According to hybrid DFT (HSE06), orthorhombic AlIn<sub>2</sub>As<sub>3</sub> in Pmn2<sub>1</sub> has a theoretical band gap of 0.98 eV.
According to G0W0 with spin-orbit coupling, rhombohedral Sn<sub>4</sub>TeBr<sub>6</sub> in R3 has a theoretical band gap of 2.68 eV.